DFT results

monoclinic HfMo2S8Zr (Pm) by DFT-PBE (remark: doubtful: it includes the strain energy of another functional's geometry) → mixing energy relative to ZrMoS4 and HfMoS4 in the R3m structure 0.065 meV per atom